Computed values

the gas-phase dissociation ScO(OH)⁺ → Sc(OH) + O⁺ by ωB97M-V//ωB97X-D3(BJ) (remark: not checked against measurements; spin-contaminated) -> energy of dissociation at 0 K 11.60 eV
gas-phase dissociation MoEtCl3⁻ → MoCl3⁻ + C2H5 by ωB97M-V//ωB97X-D3(BJ) (remark: not checked against measurements) -> energy of dissociation at 0 K 2.01 eV
gas-phase dissociation PH(NMe2)⁺ → P(NMe2) + H⁺ by ωB97M-V//ωB97X-D3(BJ) (remark: not checked against measurements) -> energy of dissociation at 0 K 9.91 eV
the gas-phase dissociation SiCl(OEt)⁺ → SiCl⁺ + OEt by ωB97M-V//ωB97X-D3(BJ) (remark: not checked against measurements; a structure keeps a stray imaginary mode) -> energy of dissociation at 0 K 2.91 eV
gas-phase dissociation TeMe(vinyl)⁺ → TeMe⁺ + C2H3 by ωB97M-V//ωB97X-D3(BJ) (remark: not checked against measurements) -> energy of dissociation at 0 K 3.27 eV
gas-phase dissociation MoCl2(OEt)⁻ → MoCl(OEt)⁻ + Cl by ωB97M-V//ωB97X-D3(BJ) (remark: not checked against measurements) -> energy of dissociation at 0 K 4.55 eV
gas-phase dissociation CoCl2(NHMe2)⁻ (in loosely held pieces) → CoCl(NHMe2)⁻ (as loosely held pieces) + Cl by ωB97M-V//ωB97X-D3(BJ) (remark: not checked against measurements) -> energy of dissociation at 0 K 5.31 eV
gas-phase dissociation Ta(NtBu)F2⁻ → TaF2 + NtBu⁻ by ωB97M-V//ωB97X-D3(BJ) (remark: not checked against measurements; a ground state's spin is unsure) -> energy of dissociation at 0 K 7.12 eV
dissociation of gaseous SeH(CF3)⁻ into SeH and CF3⁻ by ωB97M-V//ωB97X-D3(BJ) (remark: not checked against measurements) -> energy of dissociation at 0 K 1.08 eV
gas-phase dissociation GeCl3(StBu)⁻ → GeCl2(StBu) + Cl⁻ by ωB97M-V//ωB97X-D3(BJ) (remark: not checked against measurements) -> energy of dissociation at 0 K 1.76 eV
fragmentation of gas-phase Co(SiH3)(CO)⁺ to CO⁺ and neutral Co(SiH3) by ωB97M-V//ωB97X-D3(BJ) (remark: not checked against measurements; spin-contaminated) -> energy of dissociation at 0 K 7.83 eV
the gas-phase dissociation i-C3F7⁻ → CF3CCF3⁻ + F, parent molecule: heptafluoroisopropyl radical by ωB97M-V//ωB97X-D3(BJ) (remark: not checked against measurements) -> energy of dissociation at 0 K 4.66 eV
the gas-phase dissociation C2F3⁺ → C2F2 + F⁺, parent molecule: trifluorovinyl radical by ωB97M-V//ωB97X-D3(BJ) (remark: not checked against measurements; a ground state's spin is unsure) -> energy of dissociation at 0 K 10.73 eV
gas-phase dissociation Me2S2⁻ → CH3SS + CH3⁻, parent molecule: dimethyl disulfide by ωB97M-V//ωB97X-D3(BJ) (remark: not checked against measurements) -> energy of dissociation at 0 K 2.54 eV
the gas-phase dissociation V(O)H⁻ → VO⁻ + H by ωB97M-V//ωB97X-D3(BJ) (remark: not checked against measurements) -> energy of dissociation at 0 K 2.67 eV
breakup of the free negative ion Si2H6⁻ into Si2H5⁻ and H fragments by ωB97M-V//ωB97X-D3(BJ) (remark: not checked against measurements; the ion is at best metastable) -> energy of dissociation at 0 K 1.35 eV